B on N's site in h-BN (P63/mmc) (at the measured lattice, charge -1, spin 1/2, about C3v symmetry, nucleus: B with 3 B at 1.57 Å, part of the defect and with the most spin) was studied in r2SCAN on HSE06 geometries, where its quadrupole coupling eQVzz/h of ¹¹B equals 4.44 MHz and its net spin on the atom (in its Voronoi cell) equals 0.437 electrons.